crystal, case, method, remark, "log10 of the rate constant in cm³ molecule⁻¹ s⁻¹ (100 °C, high-pressure limit)", "log10 of the rate constant in cm³ molecule⁻¹ s⁻¹ (200 °C, high-pressure limit)", "log10 of the rate constant in cm³ molecule⁻¹ s⁻¹ (300 °C, high-pressure limit)", "log10 of the rate constant in cm³ molecule⁻¹ s⁻¹ (400 °C, high-pressure limit)"
gas-phase reaction Hf(CH3O)(MeCp)2(CH3) + cyclo[OSiH2OSiH2] → Hf(OSiH2OSiH2CH3)(CH3O)(MeCp)2, second reactant: a molecular model of a siloxane ring of two Si; surface modeled: silica, transition-state theory with Eckart tunneling on r2SCAN-D4//ωB97X-D3(BJ), not checked against measurements, -20.4, -19.5, -18.8, -18.3